{"formula": "intermetallic Mg2Ir3Ga", "sg": "R-3m", "xc": "SevenNet-l3i5 (machine-learned potential)", "bulk modulus B [GPa]": 178}
{"formula": "Pb2HfTiO6", "sg": "Fm-3m", "xc": "r2SCAN", "remark": "doubtful", "electron band mass [m_0]": 0.85}